In0.5Al0.5As0.75Sb0.25/GaSb heterojunction, coherently strained to (001)-oriented GaSb by HSE06+SOC => conduction band offset of GaSb with respect to In0.5Al0.5As0.75Sb0.25 0.240 eV, valence band offset of In0.5Al0.5As0.75Sb0.25 with respect to GaSb -0.544 eV, calculated band gap Eg of In0.5Al0.5As0.75Sb0.25 0.894 eV, calculated band gap Eg of GaSb 0.589 eV
In0.8125Ga0.1875As/GaAs0.3125Sb0.6875 on InP0.9375Sb0.0625(001) by HSE06+SOC => conduction band offset of GaAs0.3125Sb0.6875 with respect to In0.8125Ga0.1875As 0.667 eV, valence band offset of In0.8125Ga0.1875As with respect to GaAs0.3125Sb0.6875 -0.454 eV, calculated band gap Eg of In0.8125Ga0.1875As 0.416 eV, calculated band gap Eg of GaAs0.3125Sb0.6875 0.629 eV
CdS0.125Te0.875/Zn0.25Cd0.6875Mg0.0625Te on CdS0.125Te0.875(001) by HSE06+SOC => conduction band offset of Zn0.25Cd0.6875Mg0.0625Te with respect to CdS0.125Te0.875 0.313 eV, valence band offset of CdS0.125Te0.875 with respect to Zn0.25Cd0.6875Mg0.0625Te -0.018 eV, calculated band gap Eg of CdS0.125Te0.875 1.146 eV, calculated band gap Eg of Zn0.25Cd0.6875Mg0.0625Te 1.441 eV
MgSTe (Te fraction 0.1875)/HgCdS (Hg fraction 0.125) heterojunction, coherently strained to (110)-oriented InP by HSE06+SOC => conduction band offset of Hg0.125Cd0.875S with respect to MgS0.8125Te0.1875 -1.438 eV, valence band offset of MgS0.8125Te0.1875 with respect to Hg0.125Cd0.875S 0.232 eV, calculated band gap Eg of MgS0.8125Te0.1875 3.035 eV, calculated band gap Eg of Hg0.125Cd0.875S 1.829 eV
CdSSe (Se fraction 0.4375)/CdMgSe (Cd fraction 0.8125) heterojunction, coherently strained to (110)-oriented GaSb by HSE06+SOC => conduction band offset of Cd0.8125Mg0.1875Se with respect to CdS0.5625Se0.4375 0.230 eV, valence band offset of CdS0.5625Se0.4375 with respect to Cd0.8125Mg0.1875Se -0.072 eV, calculated band gap Eg of CdS0.5625Se0.4375 1.557 eV, calculated band gap Eg of Cd0.8125Mg0.1875Se 1.715 eV
β-(Al0.125Ga0.875)2O3/β-Al0.75In0.5Ga0.75O3 heterojunction, coherently strained to (001)-oriented β-Ga2O3 by a dielectric-dependent hybrid+SOC => conduction band offset of β-Al0.75In0.5Ga0.75O3 with respect to β-(Al0.125Ga0.875)2O3 -0.125 eV, calculated band gap Eg of β-(Al0.125Ga0.875)2O3 5.231 eV, calculated band gap Eg of β-Al0.75In0.5Ga0.75O3 4.990 eV
La0.5Y0.5ScO3/Ba0.5Sr0.5Zr0.5Ge0.5O3 on La0.5Y0.5ScO3(001) by a dielectric-dependent hybrid+SOC (remark: this method failed a lab check: barrier for electrons) => conduction band offset of Ba0.5Sr0.5Zr0.5Ge0.5O3 with respect to La0.5Y0.5ScO3 -0.315 eV
β-Al1.25In0.5Ga0.25O3/β-Ga2O3 on β-Ga2O3(001) by a dielectric-dependent hybrid+SOC => conduction band offset of β-Ga2O3 with respect to β-Al1.25In0.5Ga0.25O3 -0.412 eV, calculated band gap Eg of β-Al1.25In0.5Ga0.25O3 5.597 eV, calculated band gap Eg of β-Ga2O3 5.041 eV
KTaO3/Ba0.5Pb0.5Zr0.5Ge0.5O3 heterojunction, coherently strained to (001)-oriented Ba0.5Pb0.5Zr0.5Ge0.5O3 by a dielectric-dependent hybrid+SOC (remark: this method failed a lab check: barrier for electrons) => conduction band offset of Ba0.5Pb0.5Zr0.5Ge0.5O3 with respect to KTaO3 1.183 eV
AlGaN (Al fraction 0.25)/GaN heterojunction, coherently strained to (0001)-oriented Mg0.125Zn0.875O by HSE06+SOC => conduction band offset of GaN with respect to Al0.25Ga0.75N -0.273 eV, calculated band gap Eg of Al0.25Ga0.75N 3.440 eV, calculated band gap Eg of GaN 3.029 eV; vs measured: the interface of GaN with Al0.25Ga0.75N: conduction band offset = 0.36 eV (in size)
AlAs0.625P0.1875Sb0.1875/Ge heterojunction, coherently strained to (110)-oriented Ge by HSE06+SOC (remark: this method failed a lab check: barrier for electrons) => conduction band offset of Ge with respect to AlAs0.625P0.1875Sb0.1875 0.116 eV
InP/In0.875Ga0.125As0.6875P0.3125 on InP(001) by HSE06+SOC => conduction band offset of In0.875Ga0.125As0.6875P0.3125 with respect to InP -0.315 eV, valence band offset of InP with respect to In0.875Ga0.125As0.6875P0.3125 -0.401 eV, calculated band gap Eg of InP 1.384 eV, calculated band gap Eg of In0.875Ga0.125As0.6875P0.3125 0.668 eV
BiInO3/BiScO3 heterojunction, coherently strained to (001)-oriented BaSnO3 by a dielectric-dependent hybrid+SOC (remark: this method failed a lab check: barrier for electrons) => conduction band offset of BiScO3 with respect to BiInO3 -0.071 eV
Si0.84375Ge0.15625/Si0.3125Ge0.6875 on Si0.25Ge0.75(110) by HSE06+SOC => conduction band offset of Si0.3125Ge0.6875 with respect to Si0.84375Ge0.15625 0.351 eV, valence band offset of Si0.84375Ge0.15625 with respect to Si0.3125Ge0.6875 -0.301 eV, calculated band gap Eg of Si0.84375Ge0.15625 0.907 eV, calculated band gap Eg of Si0.3125Ge0.6875 0.956 eV
In0.375Ga0.625As0.4375P0.5625/Al0.1875Ga0.8125As0.75P0.25 on GaAs(001) by HSE06+SOC => conduction band offset of Al0.1875Ga0.8125As0.75P0.25 with respect to In0.375Ga0.625As0.4375P0.5625 0.264 eV, valence band offset of In0.375Ga0.625As0.4375P0.5625 with respect to Al0.1875Ga0.8125As0.75P0.25 -0.008 eV, calculated band gap Eg of In0.375Ga0.625As0.4375P0.5625 1.476 eV, calculated band gap Eg of Al0.1875Ga0.8125As0.75P0.25 1.731 eV
InAlP (In fraction 0.125)/AlAs heterojunction, coherently strained to (110)-oriented GaAs by HSE06+SOC => conduction band offset of AlAs with respect to In0.125Al0.875P 0.177 eV, valence band offset of In0.125Al0.875P with respect to AlAs -0.298 eV, calculated band gap Eg of In0.125Al0.875P 2.090 eV, calculated band gap Eg of AlAs 1.969 eV
In0.3125Al0.5Ga0.1875As/Al0.0625Ga0.9375As0.75P0.25 heterojunction, coherently strained to (001)-oriented GaAs by HSE06+SOC => conduction band offset of Al0.0625Ga0.9375As0.75P0.25 with respect to In0.3125Al0.5Ga0.1875As -0.042 eV, valence band offset of In0.3125Al0.5Ga0.1875As with respect to Al0.0625Ga0.9375As0.75P0.25 -0.049 eV, calculated band gap Eg of In0.3125Al0.5Ga0.1875As 1.659 eV, calculated band gap Eg of Al0.0625Ga0.9375As0.75P0.25 1.568 eV
MgS0.4375Se0.5625/Cd0.5625Mg0.4375S on InP(001) by HSE06+SOC => conduction band offset of Cd0.5625Mg0.4375S with respect to MgS0.4375Se0.5625 -0.806 eV, valence band offset of MgS0.4375Se0.5625 with respect to Cd0.5625Mg0.4375S -0.035 eV, calculated band gap Eg of MgS0.4375Se0.5625 3.729 eV, calculated band gap Eg of Cd0.5625Mg0.4375S 2.887 eV
β-Al0.5Ga1.5O3/β-Al1.5In0.5O3 on β-Al0.5Ga1.5O3(001) by a dielectric-dependent hybrid+SOC => conduction band offset of β-Al1.5In0.5O3 with respect to β-Al0.5Ga1.5O3 0.346 eV, calculated band gap Eg of β-Al0.5Ga1.5O3 5.547 eV, calculated band gap Eg of β-Al1.5In0.5O3 6.140 eV
Si0.90625Ge0.09375/Si0.6875Ge0.3125 on Si(001) by HSE06+SOC => conduction band offset of Si0.6875Ge0.3125 with respect to Si0.90625Ge0.09375 0.076 eV, valence band offset of Si0.90625Ge0.09375 with respect to Si0.6875Ge0.3125 -0.226 eV, calculated band gap Eg of Si0.90625Ge0.09375 1.046 eV, calculated band gap Eg of Si0.6875Ge0.3125 0.896 eV
In0.0625Ga0.9375P/AlP on GaP(001) by HSE06+SOC => conduction band offset of AlP with respect to In0.0625Ga0.9375P -0.585 eV, valence band offset of In0.0625Ga0.9375P with respect to AlP 0.628 eV, calculated band gap Eg of In0.0625Ga0.9375P 2.161 eV, calculated band gap Eg of AlP 2.204 eV
In0.25Al0.75As0.6875Sb0.3125/InGaAs (In fraction 0.5) heterojunction, coherently strained to (001)-oriented InP by HSE06+SOC => conduction band offset of In0.5Ga0.5As with respect to In0.25Al0.75As0.6875Sb0.3125 -0.900 eV, valence band offset of In0.25Al0.75As0.6875Sb0.3125 with respect to In0.5Ga0.5As -0.018 eV, calculated band gap Eg of In0.25Al0.75As0.6875Sb0.3125 1.570 eV, calculated band gap Eg of In0.5Ga0.5As 0.652 eV
SrHfO3/LaScO3 heterojunction, coherently strained to (001)-oriented LaGa0.5In0.5O3 by a dielectric-dependent hybrid+SOC (remark: this method failed a lab check: barrier for electrons) => conduction band offset of LaScO3 with respect to SrHfO3 0.364 eV
InGaAs (In fraction 0.3125)/GaAsP (P fraction 0.5) heterojunction, coherently strained to (001)-oriented GaAs by HSE06+SOC => conduction band offset of GaAs0.5P0.5 with respect to In0.3125Ga0.6875As 0.574 eV, valence band offset of In0.3125Ga0.6875As with respect to GaAs0.5P0.5 0.282 eV, calculated band gap Eg of In0.3125Ga0.6875As 0.878 eV, calculated band gap Eg of GaAs0.5P0.5 1.734 eV